## In₂Sb₂Te₅Se, free-standing 2D crystal
GGA-PBEsol results
alloy formation energy referenced to the corresponding InSbSe₃ and InSbTe₃ sheets: 5.977 meV/atom